crystal; space group; system; method; work function φ [eV]
Ti3In; I4/mmm; (100) surface, 6.0 Å film; vdW-DF3-opt2; 4.12
In2Ca (11-20) surface; P63/mmc; 9.7 Å thick film; vdW-DF; 3.52